LaTi$_{15}$Ni$_8$ in No. 44 was studied in r²SCAN+SOC, where its electronic density of states near the Fermi level (within about 0.4 eV) equals 1.357 states/eV per atom. Within r²SCAN+SOC, a neutral Al vacancy (VAl) in YAu$_2$Al$_3$ in No. 191 (54-atom cell) is found to have an electronic density of states near the Fermi level (within about 0.4 eV) of 0.280 states/eV per atom. Within PBEsol, a substitutional Al impurity at the Ga site (AlGa) in YAu$_2$Ga$_2$ in No. 139 (1 in 10) is found to have an electronic density of states near the Fermi level (within about 0.4 eV) of 0.454 states/eV per atom. Within rMS-RPBEl, ordered SrAu$_2$Ga$_{0.5}$Al$_{1.5}$ in No. 115 is found to have an electronic density of states near the Fermi level (within about 0.4 eV) of 0.445 states/eV per atom.